First-principles data

Formula	Space group	Functional	Remark	Mixing enthalpy with respect to F-43m AlAs and F-43m AlP [meV/atom]
tetragonal Al2AsP	P-4m2	WC	doubtful: it includes the strain energy of another functional's geometry	6.808
cubic Al4As3P	P-43m	WC	doubtful: it includes the strain energy of another functional's geometry	5.026